intermetallic Ti₃TaCu₂ (P4/mmm) by DFT (PBEsol) → bulk modulus 145 GPa
MgLaCuZn (F-43m), (110) surface, 9.7 Å film by r²SCAN+D4+SOC → theoretical band gap 0.00 eV
Hf₂CSi (P6₃/mmc) by DFT (PBEsol) → density of states within about 0.4 eV of the Fermi level 0.339 states/eV per atom
Rb₂TeO₂F₄ (C2/m), (110)-oriented surface, thickness t = 10.4 Å by hybrid DFT (HSE06) → theoretical smallest direct gap 5.282 eV